| formula | method | thermodynamically stable charge state with the Fermi level at mid-gap [e] |
|---|---|---|
| an adatom of Ni on free-standing monolayer h-BN | r2SCAN+rVV10 | 0.00 |